DFT results

| compound | symmetry | case | method | remark | lowest optical phonon at the zone centre (negative if imaginary) [cm⁻¹] |
|---|---|---|---|---|---|
| BaPdZn2 | No. 166 | +3.6% isotropic strain within the (0001) plane | optB88-vdW | - | 50.59 |
| Fe2Sb2O7 | No. 12 | - | r2SCAN | not the ground state | 75.84 |